Computed values

Task: estimate the hybrid DFT (HSE06) result for RbCuPdSe5 (space group P21/m).
Answer: calculated least direct gap 1.85 eV and calculated band gap with spin-orbit coupling 1.76 eV

Q: What does r2SCAN+U ΔSCF, scaled to measurement give for Sr₃Ga₃SbSi₂O₁₄ (space group P321)?
A: The energy of Ce³⁺'s lowest 4f-5d absorption is 3.74 eV and the energy of Ce³⁺'s 5d-4f emission is 3.43 eV.

Task: estimate the DFT (r2SCAN) result for Cd4TeS3 (space group P-43m).
Answer: density 5.07 g/cm³, energy above competing phases 34 meV/atom and cohesive energy 2.64 eV/atom

Task: estimate the HSE06, as a correction to r2SCAN+U+rVV10 result for a (10-14)-oriented surface of NiSn(BO₃)₂ (space group R-3).
Answer: ionisation energy by HSE06 8.53 eV and electron affinity by HSE06 at the most stable face 3.40 eV

Task: estimate the r2SCAN+rVV10 result for RhB₁₂S₁₁O₅₄ (space group P1).
Answer: shear modulus 37 GPa and Young's modulus 85 GPa

When SrCu2GeS4 (trigonal) is measured, the band gap is 2.8 eV.
Task: estimate the hybrid DFT (HSE06) result for SrCu₂GeS₄ (space group P3₁21).
Answer: calculated band gap 2.5 eV

Task: estimate the hybrid DFT (HSE06) result for calcium aluminum silicon nitride (CaAlSiN₃) (space group P2₁).
Answer: formation energy -1.4 eV per atom

Q: What does DFT (r2SCAN) give for the (103) surface of SrPd2In5 (space group Immm)?
A: The surface energy is 0.7 J/m².